Crystal  Space group  System  Functional  Formation energy of H_i⁺ at the VBM [eV]  Energy of formation of the defect with the Fermi energy at the gap centre, in the growth limit that favours it [eV]
orthorhombic CsErSiS4  P2_12_12_1  interstitial hydrogen atom (H_i)  the study of a defect (r2SCAN+rVV10, against HSE06's band edges)  -0.25  1.73